DFT results

* Fe<sub>4</sub>O<sub>5</sub> (130) (No. 63): r2SCAN+U cation-site H<sub>2</sub>O adsorption energy -0.73 eV, cation-site NH<sub>3</sub> adsorption energy -0.83 eV, adsorption energy difference (H<sub>2</sub>O minus NH<sub>3</sub>) at a metal or metalloid cation site 0.10 eV